Task: estimate the r2SCAN result for Co_Fe (4-fold site) in B2Fe3 (P4/mbm) (1 out of 24).
Answer: substitution energy 0.04 eV

Q: What does PBEsol give for neutral V_Ta in a sheet of PtSe6Ta2 (supercell of 27 atoms)?
A: The density of states within about 0.4 eV of the Fermi energy is 0.250 states/eV per atom.

Task: estimate the TM result for P_S in ordered GaSe0.75S0.25 (C2/m) (1 out of 4) (remark: doubtful: the moment doesn't fit the electron count, so bands are partly filled on this k-mesh).
Answer: total spin magnetic moment of the cell 0.562 μ_B and maximum site-projected spin moment 0.094 μ_B

Q: What does r2SCAN+D3(BJ) give for neutral V_Se (site 2 of 3) in ordered HfS0.25Se0.75Te (Pm) (supercell of 24 atoms)?
A: The density of states within about 0.4 eV of the Fermi energy is 0.305 states/eV per atom.